Calculations on Ga$_{3}$B$_{4}$P$_{7}$ (#119) with GGA-PBEsol yield a C13 of 74.24 GPa, a C33 of 242.9 GPa, a C44 of 106.0 GPa, a ν (Hill average) of 0.205 and a Vickers hardness predicted by an empirical model of 13.71 GPa.